Ag4 Cd1 Cs2 F26 Fe6 [C2/m]
functional: r2SCAN
remark: the magnetic order is undecided
maximum atomic magnetic moment μ$_{max}$: 3.94 μB
magnetisation μ$_{0M}$: 0.00 T
energy advantage of parallel spin alignment over the best alternative arrangement: -78 meV per magnetic atom

triclinic Au2RuMoO6 [No. 1]
functional: r2SCAN
volume: 13.3 A^3/atom

palladium carbide (PdC) [P$\bar{3}$]
functional: r2SCAN+rVV10
formation energy: 0.09 eV per atom

iron tantalum telluride (FeTa$_{2}$Te$_{6}$) [C2/m]
functional: r2SCAN+rVV10
magnetic moment per atom: 0.20 μB/atom

Ni2FeSn [Fm-3m], (311) surface
functional: r2SCAN
surface energy σ: 1.75 J m-2

neodymium technetium oxide (Nd$_{6}$TcO$_{12}$) [R$\bar{3}$]
functional: r2SCAN
crystal density: 6.68 g/cm3
decomposition energy (negative if stable): -12 meV per atom

inverse spinel MnFe$_{2}$O$_{4}$ [P4$_{1}$22]
functional: derived from the RPA on the spins' coupling (on r2SCAN+U's orbitals)
absolute RPA energy difference between the ferromagnetic state and the lowest-energy competing magnetic order: 256 meV per magnetic atom

Co$_{4}$Pd$_{6}$Pt$_{4}$Be intermetallic [I4/mmm]
functional: PBEsol
remark: the magnetic order is undecided
magnetic moment per atom: 0.59 μB/atom

hafnium nickel arsenide (HfNi$_{4}$As$_{4}$) [Pm]
functional: r2SCAN+rVV10
volume: 14.4 A^3/atom

TmFePd6 [P4/mmm], (113) surface
functional: r2SCAN
surface energy σ: 1.69 J m-2

Ge2 K3 Na1 Si2 [Pnma]
functional: r2SCAN
cohesion energy: 2.77 eV per atom

Th$_{2}$MnAl$_{3}$ intermetallic [P6$_{3}$/mmc], (20$\bar{2}$1)-oriented surface
functional: r2SCAN
surface energy σ: 1.38 J m-2

NiAu4S3 [P63/mmc]
functional: r2SCAN+rVV10
crystal density: 10.94 g/cm3
decomposition energy (negative if stable): 215 meV per atom
cohesion energy: 3.65 eV per atom
total DOS at the Fermi energy: 0.58 per eV per atom

niobium vanadium sulfide (NbVS$_{3}$) [P$\bar{3}$]
functional: r2SCAN+rVV10
formation energy: -1.37 eV per atom

GaMoO4 [I41md]
functional: r2SCAN+U
magnetic moment per atom: 0.00 μB/atom

Ge1 Ir1 O3 [Pmn2$_{1}$]
functional: r2SCAN
maximum atomic magnetic moment μ$_{max}$: 0.35 μB
magnetisation μ$_{0M}$: 0.00 T
Fermi-level spin polarization magnitude: 0.00 %
energy advantage of parallel spin alignment over the best alternative arrangement: -16 meV per magnetic atom

strontium cobalt phosphide (SrCo$_{5}$P$_{3}$) [Cmcm]
functional: r2SCAN
remark: the magnetic order is undecided
maximum atomic magnetic moment μ$_{max}$: 1.17 μB
magnetisation μ$_{0M}$: 0.00 T
Fermi-level spin polarization magnitude: 0.00 %
energy advantage of parallel spin alignment over the best alternative arrangement: -3 meV per magnetic atom

bismuth oxide (Bi$_{3}$O$_{4}$) [P$\bar{1}$]
functional: r2SCAN+rVV10
formation energy: -1.25 eV per atom

Cs2 Ge1 Te4 Tl1 [C2]
functional: r2SCAN
formation energy: -0.67 eV per atom

Ge1 O6 Sn2 [P2$_{1}$/c]
functional: r2SCAN+rVV10
volume: 11.0 A^3/atom

titanium oxide (TiO$_{2}$) [I$\bar{4}$2d], (301)-oriented surface
functional: r2SCAN
surface energy σ: 1.11 J m-2
measured: TiO2 (rutile, P42/mnm): mean surface energy = 2.2 J/m² (calorimetry)

zirconium iridium silicide (Zr$_{4}$IrSi$_{4}$) [C2/m], (112)-oriented surface
functional: r2SCAN
work function: 4.23 eV

copper zirconium oxide (CuZrO$_{3}$) [P2$_{1}$]
functional: r2SCAN
formation energy: -2.51 eV per atom

LiMnGaF6 [P321]
functional: HSE06
formation energy: -2.92 eV per atom